Simulation summary

r²SCAN run on NaPbF3 [R3c] finished: formation enthalpy = -2.70 eV/atom
the RPA on the spins' coupling (on r2SCAN+U's orbitals) run on TiNiTeO6 [R3] finished: energy of antiparallel relative to parallel spins in the random phase approximation = 0.0 meV per magnetic atom